Formula, Case, Method, Remark, "E_B(Si 2p3/2) (adsorbate-free surface E_vac = 0, calibrated to one experimental line) [eV]", Si 2p3/2 binding energy shift relative to the substrate peak [eV]
"OH/H-terminated Si(100)-(2×1) (one of each per dimer, all OH on the same side of the dimer row)", "surface Si atom (bonded to O and 2 Si, and to O of the adsorbate; 1.4 Å below the adsorbate-free surface's top heavy atom) beside reacted EtCOOH (inserted into a surface Si-Si bond), coverage = 0.85/nm2", HSE06 ΔSCF on r2SCAN+rVV10 geometries, other products may be lower, 105.37, 1.69
OH-terminated α-cristobalite SiO2(101) bearing 4.9 single Si–OH groups per square nanometer, "Si atom (in C2H6Si; bonded to 2 C, and to O of the surface) of the adsorbed product of the step O-SiMe2(NMe2)* + H → O-SiMe2* + HNMe2 (earlier: SiMe2(NMe2)2 binds at O-H and loses NMe2 as HNMe2), coverage = 0.61/nm2", PBEsol ΔSCF on r2SCAN+rVV10 geometries, "its lab check passed, but had no case like this; the product may have lower forms", 106.95, -1.45